Computed values

Crystal; Symmetry; Case; Functional; Calculated energy gap between occupied and unoccupied states [eV]
Ge₅Se₃SnTe₃; Cm; indium incorporated on the germanium sublattice (In_Ge) (site 2 of 5), 10% In-doped; DFT-LDA; 0.000